First-principles data

[r2SCAN+rVV10] SrSmSbS4 [#62]: formation energy from the elements = -1.72 eV per atom
[HSE06] PbSb2O6-type calcium metaantimonate [#162]: computed band gap Eg = 4.78 eV; vs measured: band gap 3.6 eV (layered structure)
[r2SCAN] Ir2Ga [#6]: volume = 14.1 Å^3/atom
[HSE06] CuMgGa2Si3BN8 [Pc]: formation energy from the elements = -0.85 eV per atom